With DFT (r2SCAN), we obtain for Ru2Rh4In5Ga (I4mm) (+3% uniaxial strain along [110]) a volume of 16.1 Å³ per atom.